Computed values

ordered Sn0.5Ge0.5Se (space group P21/c), two-dimensional crystal, number of layers: 2
functional: DFT-LDA
IP: 4.85 eV

SrCeN2(11-20) slab (space group R-3m), film thickness 10.8 Å
functional: TASK
IP: 1.77 eV

cobalt phosphorus trisulfide (space group C2/m), two-dimensional crystal, number of layers: 2
functional: DFT-LDA
IP: 5.13 eV

YNbN2O (space group Pmc21), (010) surface, 12.3 Å film
functional: r2SCAN+D3(BJ)
IP: 5.37 eV

LaBS3(100) slab (space group P21/m), film thickness 10.0 Å
functional: GGA-PBEsol
IP: 5.52 eV

In2GeSTe2(100) slab (space group I4mm), film thickness 8.4 Å
functional: HSEsol
remark: doubtful: this k-mesh is coarse for a metal
IP: 4.64 eV

half-Heusler NbCoGe(110) slab, film thickness 18.0 Å
functional: HISS
IP: 4.49 eV

Ca2AuO2Br(11-20) slab (space group R-3m), film thickness 9.4 Å
functional: WC
IP: 3.99 eV

Sb4SeTe5 (space group P2/m), sheet, 2 layers
functional: DFT-LDA
IP: 4.88 eV

Ca2ScSbO6 (space group P21/c), (010) surface, 11.3 Å film
functional: DFT-LDA
IP: 6.52 eV

SnHg3S4(100) slab (space group I-42m), film thickness 12.0 Å
functional: r²SCAN
IP: 5.10 eV

RbLiZnO2(100) slab (space group C2/m), film thickness 14.3 Å
functional: HISS
IP: 4.17 eV

MgCdS2 (space group Pna21), (100) surface, 7.1 Å film
functional: r²SCAN
IP: 6.51 eV

In3Ga2As4Sb(11-20) slab (space group R3m), film thickness 8.5 Å
functional: MS0
IP: 4.98 eV

BaCa2P2(10-11) slab (space group P-3m1), film thickness 14.5 Å
functional: optB88-vdW
IP: 3.40 eV

MgGeN2 (space group I-42d), (110) surface, 6.6 Å film
functional: rMS-RPBEl
IP: 5.12 eV

Hf2ZrSn2S10 (space group Cm), two-dimensional crystal, number of layers: 2
functional: r2SCAN+D3(BJ)
IP: 6.88 eV

Ca5MgS6(010) slab (space group C2/m), film thickness 11.8 Å
functional: HSE12s
IP: 5.00 eV

Sc2GaAlN4(010) slab (space group C2/m), film thickness 7.7 Å
functional: r²SCAN
IP: 4.00 eV

Zr2TiSe6, two-dimensional crystal
functional: HISS
IP: 6.34 eV

tin arsenide (space group R3m), two-dimensional crystal, number of layers: 2
functional: r2SCAN+D3(BJ)
IP: 5.05 eV

Li2SiO3 (space group Cmc21), (110) surface, 4.7 Å film
functional: r²SCAN
IP: 5.90 eV

CsFeGaF6(11-20) slab (space group P312), film thickness 8.1 Å
functional: r²SCAN
IP: 4.28 eV

caesium selenide(010) slab (space group Fdd2), film thickness 19.2 Å
functional: PBEsol+D3(BJ)
IP: 2.51 eV

TlHF2 (space group I4/mcm), (100) surface, 14.6 Å film
functional: HSE
IP: 7.76 eV

silver aluminium sulfide(100) slab (space group Pna21), film thickness 6.6 Å
functional: r²SCAN
IP: 5.80 eV

MnAs2F12 (space group P-1), two-dimensional crystal, 1 monolayer
functional: r²SCAN
IP: 8.58 eV

InGaAl2O6(100) slab (space group C2/c), film thickness 8.0 Å
functional: GGA-PBEsol
IP: 7.45 eV

Sr2OTe(110) slab (space group Cmcm), film thickness 12.2 Å
functional: r²SCAN
IP: 4.52 eV

ordered WSe1.5Te0.5, S on the Se site (site 1 of 3) in a sheet, with 5.56% sulfur
functional: mBEEF
remark: doubtful: the result may owe much to the strain of another method's geometry
IP: 5.36 eV

BaMgY2O5 (space group Immm), (100) surface, 5.6 Å film
functional: GGA-PBEsol
IP: 3.77 eV

GaAlNAs(110) slab (space group P2221), film thickness 7.1 Å
functional: r2SCAN+rVV10
IP: 5.14 eV